Simulation summary

Within r2SCAN+rVV10 shifted to the HSE06 gap, C$_{10}$H$_{10}$N$_4$OS (P-1) is found to have a direct absorption onset at α = 1 μm⁻¹ of 3.32 eV, a calculated absorption onset relative to the band gap of 0.21 eV, a direct absorption onset at α = 10 μm⁻¹ of 3.33 eV, an α at 589 nm (direct transitions only) of 0.00 per μm and an ideal solar cell efficiency for a 0.5 μm thick absorber with direct absorption only of 2.0 %.
Within r2SCAN shifted to the HSE06 gap, NaLiCeF$_6$ (P-31c) is found to have a direct absorption onset at α = 1 μm⁻¹ of 5.54 eV, a calculated absorption onset relative to the band gap of 0.21 eV, a direct absorption onset at α = 10 μm⁻¹ of 5.74 eV, an α at 589 nm (direct transitions only) of 0.00 per μm and an ideal solar cell efficiency for a 0.5 μm thick absorber with direct absorption only of 0.0 %.
Within r2SCAN+rVV10 shifted to the HSE06 gap, Na$_2$BeBr$_4$ (Pnma) is found to have a direct absorption onset at α = 1 μm⁻¹ of 6.03 eV, a calculated absorption onset relative to the band gap of 0.11 eV, a direct absorption onset at α = 10 μm⁻¹ of 6.75 eV, an α at 589 nm (direct transitions only) of 0.00 per μm and an ideal solar cell efficiency for a 0.5 μm thick absorber with direct absorption only of 0.0 %.
Within r2SCAN+rVV10 shifted to the HSE06 gap, Mg$_2$GeSe$_4$ (I-42m) is found to have a direct absorption onset at α = 1 μm⁻¹ of 3.45 eV, a calculated absorption onset relative to the band gap of 0.83 eV, a direct absorption onset at α = 10 μm⁻¹ of 3.75 eV, an α at 589 nm (direct transitions only) of 0.00 per μm and an ideal solar cell efficiency for a 0.5 μm thick absorber with direct absorption only of 1.2 %.
Within r2SCAN shifted to the HSE06 gap, Ba2(PO4)I (P21/c) is found to have a direct absorption onset at α = 1 μm⁻¹ of 5.53 eV, a calculated absorption onset relative to the band gap of 0.06 eV, a direct absorption onset at α = 10 μm⁻¹ of 5.99 eV, an α at 589 nm (direct transitions only) of 0.00 per μm and an ideal solar cell efficiency for a 0.5 μm thick absorber with direct absorption only of 0.0 %.
triclinic Li3BiO(OH)4·2H2O (P-1) was studied in r2SCAN+rVV10 shifted to the HSE06 gap, where its direct absorption onset at α = 1 μm⁻¹ equals 5.65 eV, its calculated absorption onset relative to the band gap equals 0.12 eV, its direct absorption onset at α = 10 μm⁻¹ equals 5.82 eV, its α at 589 nm (direct transitions only) equals 0.00 per μm and its ideal solar cell efficiency for a 0.5 μm thick absorber with direct absorption only equals 0.0 %.
Be$_3$N$_2$ (P6$_3$/mmc) was studied in r2SCAN shifted to the HSE06 gap, where its direct absorption onset at α = 1 μm⁻¹ equals 6.16 eV, its calculated absorption onset relative to the band gap equals 1.52 eV, its direct absorption onset at α = 10 μm⁻¹ equals 6.23 eV, its α at 589 nm (direct transitions only) equals 0.00 per μm and its ideal solar cell efficiency for a 0.5 μm thick absorber with direct absorption only equals 0.0 %.
NiSb2O6 (P42/mnm) was studied in r2SCAN+U shifted to the HSE06 gap, where its direct absorption onset at α = 1 μm⁻¹ equals 3.61 eV, its calculated absorption onset relative to the band gap equals 0.76 eV, its direct absorption onset at α = 10 μm⁻¹ equals 4.74 eV, its α at 589 nm (direct transitions only) equals 0.00 per μm and its ideal solar cell efficiency for a 0.5 μm thick absorber with direct absorption only equals 1.4 %.
Within r2SCAN+U+rVV10 shifted to the HSE06 gap, CsTl$_2$FeCl$_5$ (I4/mcm) is found to have a direct absorption onset at α = 1 μm⁻¹ of 3.90 eV, a calculated absorption onset relative to the band gap of 0.39 eV, a direct absorption onset at α = 10 μm⁻¹ of 5.23 eV, an α at 589 nm (direct transitions only) of 0.00 per μm and an ideal solar cell efficiency for a 0.5 μm thick absorber with direct absorption only of 0.2 %.
Within r2SCAN shifted to the HSE06 gap, PbSnTeO$_6$ (P-31c) is found to have a direct absorption onset at α = 1 μm⁻¹ of 3.67 eV, a calculated absorption onset relative to the band gap of 0.43 eV, a direct absorption onset at α = 10 μm⁻¹ of 4.40 eV, an α at 589 nm (direct transitions only) of 0.00 per μm and an ideal solar cell efficiency for a 0.5 μm thick absorber with direct absorption only of 0.5 %.
Li$_4$B$_9$S$_9$ (P-1) was studied in r2SCAN shifted to the HSE06 gap, where its direct absorption onset at α = 1 μm⁻¹ equals 3.83 eV, its calculated absorption onset relative to the band gap equals 0.17 eV, its direct absorption onset at α = 10 μm⁻¹ equals 4.48 eV, its α at 589 nm (direct transitions only) equals 0.00 per μm and its ideal solar cell efficiency for a 0.5 μm thick absorber with direct absorption only equals 0.3 %.
Within r2SCAN shifted to the HSE06 gap + SOC, ordered RbI$_{0.75}$Br$_{0.25}$ (Cmmm) is found to have a direct absorption onset at α = 1 μm⁻¹ of 4.65 eV, a calculated absorption onset relative to the band gap of 0.06 eV, a direct absorption onset at α = 10 μm⁻¹ of 5.69 eV, an α at 589 nm (direct transitions only) of 0.00 per μm and an ideal solar cell efficiency for a 0.5 μm thick absorber with direct absorption only of 0.0 %.
Within r2SCAN shifted to the HSE06 gap, Fr$_3$RuH$_7$ (Fmm2) is found to have a direct absorption onset at α = 1 μm⁻¹ of 3.82 eV, a calculated absorption onset relative to the band gap of 0.42 eV, a direct absorption onset at α = 10 μm⁻¹ of 5.00 eV, an α at 589 nm (direct transitions only) of 0.00 per μm and an ideal solar cell efficiency for a 0.5 μm thick absorber with direct absorption only of 0.4 %.
Within r2SCAN shifted to the HSE06 gap, Sc$_3$SbO$_7$ (C222$_1$) is found to have a direct absorption onset at α = 1 μm⁻¹ of 5.73 eV, a calculated absorption onset relative to the band gap of 0.51 eV, a direct absorption onset at α = 10 μm⁻¹ of 6.03 eV, an α at 589 nm (direct transitions only) of 0.00 per μm and an ideal solar cell efficiency for a 0.5 μm thick absorber with direct absorption only of 0.0 %.
AgZnF$_4$ (P2$_1$/c) was studied in r2SCAN shifted to the HSE06 gap, where its direct absorption onset at α = 1 μm⁻¹ equals 2.78 eV, its calculated absorption onset relative to the band gap equals 0.07 eV, its direct absorption onset at α = 10 μm⁻¹ equals 2.91 eV, its α at 589 nm (direct transitions only) equals 0.00 per μm and its ideal solar cell efficiency for a 0.5 μm thick absorber with direct absorption only equals 7.2 %.
Within r2SCAN+rVV10 shifted to the HSE06 gap, Tl$_2$Hg$_2$PdCl$_8$ (C2/m) is found to have a direct absorption onset at α = 1 μm⁻¹ of 3.93 eV, a calculated absorption onset relative to the band gap of 1.01 eV, a direct absorption onset at α = 10 μm⁻¹ of 4.38 eV, an α at 589 nm (direct transitions only) of 0.00 per μm and an ideal solar cell efficiency for a 0.5 μm thick absorber with direct absorption only of 1.4 %.